With r2SCAN meta-GGA, we obtain for a (110)-cut slab of Ta3W (about 9 Å thick, with Mo for the outermost W) an E_vac − EF of 4.77 eV.
With MS-PBEl, we obtain for tetragonal Hf5Ru4In (101) in P4/mmm (9.4 Å film) an E_vac − EF of 3.58 eV.
Calculations on the Re_Bi defect in anti-ThCr2Si2-type La2BiO2 (1 in 5) with r2SCAN meta-GGA yield an average distance from the impurity site to the 20 nearest atoms of 3.853 angstrom and a volume change per atom of 4.017 %.
With r2SCAN+rVV10, we obtain for triclinic CoPtSe4 in P1 an a of 8.035 angstrom, a unit-cell parameter b of 8.053 angstrom, a unit-cell parameter c of 8.803 angstrom, a density of 8.272 g/cm3, an average nearest-neighbor distance of 2.397 angstrom and a mean nearest-neighbour (NN) distance of cobalt for a coordination number of 6 of 2.378 angstrom.
Calculations on the Bi_Re defect in a sheet of ZrReS4 (1 in 6) with r2SCAN+SOC yield a valence band maximum below the vacuum level of 5.89 eV.
Calculations on trigonal CuAs2Se in P3m1 with MGGAC yield a computed VBM–CBM gap of 0.00 eV.
Experiment gives V3Pd (Pm-3n) a band gap of 0 eV (A15, a metal, no gap). With DFT (PBEsol), we obtain for A15 V3Pd a computed VBM–CBM gap of 0.00 eV.
With r2SCAN+rVV10, we obtain for I substituting for Se (6-fold site) in a sheet of Bi2Se2Te (1 in 14) a computed largest energy gap near the Fermi level of 1.142 eV and a computed ε(lowest unoccupied) − ε(highest occupied) of 0.000 eV.
Calculations on the (100) surface of Cd4HgS4Te in Imm2 (4.2 Å film) with HSE06 hybrid DFT yield an average nearest-neighbor distance of 2.492 angstrom, a geometric slab thickness excluding atomic radii of 3.761 angstrom and a minimum distance between any two atoms of 2.450 angstrom.
With r2SCAN+SOC, we obtain for hexagonal RhSn in P6_3/mmc (remark: doubtful: it includes the strain energy of another functional's geometry) an E_f of -0.47 eV/atom.
Calculations on the Lu_Sc defect in cubic LiScAuAl in F-43m (1 in 8) with HSE06 hybrid DFT (remark: doubtful: it includes the strain energy of another functional's geometry) yield a ΔE_sub of 0.25 eV.
With r2SCAN meta-GGA, we obtain for a (010)-cut slab of K2N2Cl (about 8 Å thick (on the ordered crystal's own axes)) a DOS near EF (about ±0.2 eV) of 0.619 states/eV per atom.
With r2SCAN meta-GGA, we obtain for monoclinic LiAl2Pt3Pd6 in C2/m a mean nearest-neighbour (NN) distance of lithium for a coordination number of 12 of 2.748 angstrom and a mean nearest-neighbour (NN) distance of aluminum for a coordination number of 12 of 2.731 angstrom.
Calculations on orthorhombic MnNb2Ge in Ama2 with r2SCAN meta-GGA (remark: doubtful: a missing or small moment may come from starting with too little spin, or none) yield a B0 of 202 GPa.
Calculations on orthorhombic Ni3Pt4In in Pmmm with r2SCAN+rVV10 yield a magnetization M of 0.44 μB per atom.
Calculations on the Si_Ge defect in tetragonal La4GeAs2 in I-42d (1 in 4) with r2SCAN meta-GGA yield a DOS near EF (about ±0.4 eV) of 0.804 states/eV per atom.
With r2SCAN meta-GGA, we obtain for the Pd_Pt defect (4-fold site) in rhombohedral YPt4Ga2Al in R-3m (1 in 16) a DOS near EF (about ±0.4 eV) of 0.273 states/eV per atom.
Calculations on the Cs_K defect in cubic FrK2As in Fm-3m (1 in 16) with r2SCAN+SOC (remark: doubtful: it includes the strain energy of another functional's geometry) yield a ΔE_sub of 0.17 eV.
Calculations on a (100)-cut slab of Ru3CoAl4 (about 8 Å thick ({110} on the underlying cubic axes), with Cu for the outermost Al) with r2SCAN meta-GGA yield a DOS near EF (about ±0.2 eV) of 0.696 states/eV per atom, a spin polarisation near the Fermi level of -32.66 % and a largest on-site spin moment of 1.980 μB.
Calculations on the (101) surface of Zr5Te4 in I4/m (10.8 Å film) with HSE06 hybrid DFT yield a computed VBM–CBM gap of 0.00 eV.
Calculations on K2Pd3Te4 in Fmmm with HSE06 hybrid DFT yield a V/N of 31.1 Å3/atom.
With r2SCAN+SOC, we obtain for Sn substituting for Al in HfRuCoAl in F-43m (1 in 8) a ΔE_sub of 1.22 eV.
With DFT (PBEsol), we obtain for the neutral V_Pd defect (site 1 of 3) in orthorhombic Pd5Cu2Sb in Fmmm (32-atom cell) a DOS near EF (about ±0.4 eV) of 0.561 states/eV per atom.
Calculations on monoclinic SnSe3 (100) in P2_1/m (5.6 Å film) with MS1 yield a surface energy of 0.08 J/m^2.
Calculations on SrBiO3 in R3 with HSE06 hybrid DFT yield an E_f of -1.81 eV/atom.
With DFT-LDA, we obtain for monoclinic PdGeS2Te in C2/m (remark: doubtful: it includes the strain energy of another functional's geometry) an E_f of -0.32 eV/atom.
With MACE-MPA-0 (machine-learned potential), we obtain for monoclinic Zr3TiMo2N6 in C2/m an E_f of -1.04 eV/atom.
With OFR2, we obtain for rhombohedral KLi2Au3P2 in R-3m an E_f of -0.42 eV/atom.
With optB88-vdW, we obtain for C54-titanium disilicide (110) (6.2 Å film) a DOS near EF (about ±0.2 eV) of 0.483 states/eV per atom.
With HSE06+D3, we obtain for triclinic BiTeSeCl4 in P-1 a density of 4.022 g/cm3, an average nearest-neighbor distance of 2.607 angstrom, an a of 7.248 angstrom, a unit-cell parameter b of 7.456 angstrom, a unit-cell parameter c of 8.779 angstrom and a mean nearest-neighbour (NN) distance of tellurium for a coordination number of 2 of 2.483 angstrom.
Calculations on trigonal Cs2CoSeSF in P3m1 with r2SCAN+rVV10 (remark: doubtful: it includes the strain energy of another functional's geometry) yield a ΔE_mix vs. P-3m1 Cs2CoS2F and P-3m1 Cs2CoSe2F of 2.642 meV per atom.
Calculations on hexagonal Hf4BiAsP2 (11-20) in P-6m2 (9.3 Å film) with r2SCAN meta-GGA yield a surface energy of 1.64 J/m^2.